## ZnGa2P3H3Se (space group Cmc21)
the Wannier-Mott model (on r²SCAN's masses and permittivity) results
exciton binding energy Eb (Wannier–Mott model): 0.053 eV
effective Bohr radius of the Mott-Wannier exciton: 21.4 angstrom